Computed values

indium gallium zinc oxide (No. 160), K dopant on a Zn site; DD-RSH-CAM; K dopant offset from the lattice site at q = +1 0.12 Å